{"formula": "isolated Ta adatom at a close-packed step edge of Nb(110)", "xc": "transition-state theory on PBEsol", "remark": "the same calculation in r2SCAN+rVV10 missed its lab check on barriers", "rate per path of descending the step by a hop (25 °C) [s⁻¹]": 3.1e-19, "rate per path of descending the step by a hop (100 °C) [s⁻¹]": 4.7e-13, "rate per path of descending the step by a hop (250 °C) [s⁻¹]": 5.2e-06, "rate per path of descending the step by a hop (400 °C) [s⁻¹]": 0.042}
{"formula": "a single Ag adatom at an A step (with a square microfacet) of Re(0001)", "xc": "transition-state theory on PBEsol with r²SCAN+rVV10's prefactor", "remark": "the same calculation in r2SCAN+rVV10 missed its lab check on barriers", "rate per path of descending the step by a hop (25 °C) [s⁻¹]": 9.4e+06, "rate per path of descending the step by a hop (100 °C) [s⁻¹]": 1e+08, "rate per path of descending the step by a hop (250 °C) [s⁻¹]": 1.5e+09, "rate per path of descending the step by a hop (400 °C) [s⁻¹]": 6.7e+09}
{"formula": "lone Pt adatom at a square-microfaceted A step on Ni(111)", "xc": "transition-state theory on r²SCAN+rVV10 with RPBE's prefactor", "remark": "this method missed its lab check on barriers", "rate per path of descending the step by a hop (25 °C) [s⁻¹]": 0.37, "rate per path of descending the step by a hop (100 °C) [s⁻¹]": 130, "rate per path of descending the step by a hop (250 °C) [s⁻¹]": 99000, "rate per path of descending the step by a hop (400 °C) [s⁻¹]": 3.9e+06}
{"formula": "isolated Ru adatom at a close-packed step edge of Pd(100)", "xc": "transition-state theory on PBEsol", "remark": "the same calculation in r2SCAN+rVV10 missed its lab check on barriers; the adatom is metastable, as it's lower once it enters or rearranges the surface", "rate per path of descending the step by a hop (25 °C) [s⁻¹]": 9.9e-14, "rate per path of descending the step by a hop (100 °C) [s⁻¹]": 1.3e-08, "rate per path of descending the step by a hop (250 °C) [s⁻¹]": 0.0093, "rate per path of descending the step by a hop (400 °C) [s⁻¹]": 16}
{"formula": "lone Ru adatom at a square-microfaceted A step on Au(111)", "xc": "transition-state theory on RPBE with r²SCAN+rVV10's prefactor", "remark": "the same calculation in r2SCAN+rVV10 missed its lab check on barriers; the adatom is metastable, as it's lower once it enters or rearranges the surface", "rate per path of descending the step by a hop (25 °C) [s⁻¹]": 2200, "rate per path of descending the step by a hop (100 °C) [s⁻¹]": 150000, "rate per path of descending the step by a hop (250 °C) [s⁻¹]": 1.8e+07, "rate per path of descending the step by a hop (400 °C) [s⁻¹]": 2.6e+08}
{"formula": "single Al adatom at a B-type step on Al(111) with 50% Cu in the edge row, at every other site", "xc": "transition-state theory on RPBE with r²SCAN+rVV10's prefactor", "remark": "the same calculation in r2SCAN+rVV10 missed its lab check on barriers; the added element's arrangement is assumed", "rate per path of descending the step by a hop (25 °C) [s⁻¹]": 5.9e+08, "rate per path of descending the step by a hop (100 °C) [s⁻¹]": 3.3e+09, "rate per path of descending the step by a hop (250 °C) [s⁻¹]": 2.4e+10, "rate per path of descending the step by a hop (400 °C) [s⁻¹]": 7.1e+10}
{"formula": "one adsorbed hafnium atom at a step with a triangular microfacet (B type) on the (111) surface of copper", "xc": "transition-state theory on RPBE with r²SCAN+rVV10's prefactor", "remark": "the same calculation in r2SCAN+rVV10 missed its lab check on barriers; the adatom is metastable, as it's lower once it enters or rearranges the surface", "rate per path of descending the step by a hop (25 °C) [s⁻¹]": 5.3e-06, "rate per path of descending the step by a hop (100 °C) [s⁻¹]": 0.016, "rate per path of descending the step by a hop (250 °C) [s⁻¹]": 150, "rate per path of descending the step by a hop (400 °C) [s⁻¹]": 24000}
{"formula": "a single Mg adatom at a B step (with a triangular microfacet) of Mg(0001)", "xc": "transition-state theory on RPBE with r²SCAN+rVV10's prefactor", "remark": "the same calculation in r2SCAN+rVV10 missed its lab check on barriers; only a scale, as the barrier is under 3 kT", "rate per path of descending the step by a hop (25 °C) [s⁻¹]": 2.1e+11, "rate per path of descending the step by a hop (100 °C) [s⁻¹]": 3.3e+11, "rate per path of descending the step by a hop (250 °C) [s⁻¹]": 5.6e+11, "rate per path of descending the step by a hop (400 °C) [s⁻¹]": 7.5e+11}